With r2SCAN, we obtain for rhombohedral In2Al3As3P2 (R3m) (+1% biaxial strain in the (0001) plane) an energy relative to the unstrained cell of 2.353 meV/atom and a mean in-plane stress, positive in tension of 1.549 GPa. Calculations on HfTiRuPtSb2 (Cc) (+2.4% uniaxial strain along [010], other dimensions held) with r2SCAN yield an energy relative to the unstrained cell of 8.517 meV/atom and a uniaxial stress, positive in tension of 5.508 GPa. Calculations on Sn3Ge8Pb (P3m1) with r2SCAN yield a volume of 27.3 Å³/atom. Calculations on trigonal K6O2S (P-31m) (at 6 GPa) with rev-vdW-DF2 (remark: doubtful: the pseudopotential, basis or grid may have caused an error; without LO-TO splitting) yield a top optical phonon of 404 cm-1.